{"compound": "hexagonal Ti", "space_group": "P6/mmm", "system": "under biaxial strain of +0.8% in the (11-20) plane", "method": "EAM (force field)", "lowest optical-branch frequency at the BZ center (negative for an imaginary mode) [cm-1]": -86.17}
{"compound": "tetragonal Ruddlesden-Popper Sr3Hf2O7", "space_group": "I4/mmm", "system": "-1% [110] uniaxial strain", "method": "PBEsol", "mean transverse strain ε_trans [%]": 0.291}
{"compound": "orthorhombic MgGeCS", "space_group": "Pmm2", "method": "PBEsol", "polycrystalline shear modulus in the Voigt-Reuss-Hill approximation [GPa]": 41.36, "Young's modulus (Voigt–Reuss–Hill average) [GPa]": 108.2, "Poisson's ratio (Voigt–Reuss–Hill average)": 0.308, "polycrystalline P-wave velocity [km s⁻¹]": 6.526, "polycrystalline shear wave velocity [km s⁻¹]": 3.439}
{"compound": "MnRu2Ge", "space_group": "Fm-3m", "method": "PBE", "formation energy per atom [eV/atom]": -0.25}
{"compound": "tetragonal Ge2Si", "space_group": "I-4m2", "system": "under biaxial strain of -1% in the (110) plane", "method": "r2SCAN", "effective mass of electrons [m0]": 0.27}
{"compound": "orthorhombic ZnSiN2", "space_group": "Pna21", "method": "PBE+D3", "effective mass of electrons [m0]": 0.33}
{"compound": "trigonal MnFe2", "space_group": "P-3m1", "system": "under biaxial strain of -0.75% in the (10-10) plane", "method": "SevenNet-0 (machine-learned potential)", "elastic strain energy [meV/atom]": 0.331, "average of the two in-plane principal stresses (tension taken as positive) [GPa]": -0.603}
{"compound": "cubic Tm3Ni6Ga2", "space_group": "Im-3m", "method": "PBE", "length of lattice vector a [Å]": 8.816}
{"compound": "W2Ti2SeSTe6", "space_group": "Pm", "system": "+0.75% biaxial strain in the (001) plane", "method": "optB88-vdW", "volume [Å^3/atom]": 26.7}
{"compound": "trigonal LaLuO3", "space_group": "P3m1", "system": "+2% [0001] uniaxial strain", "method": "LDA", "theoretical energy gap [eV]": 4.02, "experimental value": "unstrained LaLuO3 (perovskite, Pnma): optical gap = 5.6 eV"}
{"compound": "Zn2InGaO5", "space_group": "P63/mmc", "system": "+4.5% biaxial strain in the (0001) plane, other dimensions held", "method": "PBE", "hole conductivity effective mass (directional harmonic mean) [m0]": 3.175, "elastic strain energy [meV/atom]": 44.13, "average of the two in-plane principal stresses (tension taken as positive) [GPa]": 11.72}
{"compound": "orthorhombic K2Te3", "space_group": "Pnma", "method": "PBE", "remark": "doubtful: it includes the strain energy of another functional's geometry", "formation energy per atom [eV/atom]": -0.70}
{"compound": "monoclinic Cr3WMo2N6", "space_group": "Cm", "system": "-3% [010] uniaxial strain", "method": "PBEsol", "length of lattice vector a [Å]": 11.88, "unit-cell edge length b [Å]": 2.680, "cell parameter along the c axis [Å]": 7.287, "density ρ [g/cc]": 9.678, "mean distance to the closest neighbouring atom [Å]": 2.033, "shortest Mo–neighbor distance in the first coordination shell [Å]": 2.038}
{"compound": "WMoS3Se", "space_group": "P3m1", "system": "-3.6% uniaxial strain along [0001], other dimensions held", "method": "PBE+D3(BJ)", "elastic strain energy [meV/atom]": 6.434, "axial stress under uniaxial loading (tensile positive) [GPa]": -3.340}
{"compound": "orthorhombic BaSrZrSnO6", "space_group": "Pmmm", "method": "rigid-ion Morse (force field)", "lowest optical-branch frequency at the BZ center (negative for an imaginary mode) [cm-1]": 64.10}
{"compound": "tetragonal HfNb4N5", "space_group": "I4/mmm", "method": "MACE-MPA-0 (machine-learned potential)", "lowest optical-branch frequency at the BZ center (negative for an imaginary mode) [cm-1]": 63.10}